First-principles data

Ba3CaGa3 (P63/mmc)
functional: r²SCAN+SOC
density of states N(E) averaged over approximately EF ± 0.4 eV: 0.551 states/eV per atom

FeNNi2Pd (P4/mmm, #123)
functional: DFT-LDA
density of states N(E) averaged over approximately EF ± 0.4 eV: 1.026 states/eV per atom
spin polarization near EF: -38.86 %
maximum spin magnetic moment on a single atom: 2.675 Bohr magnetons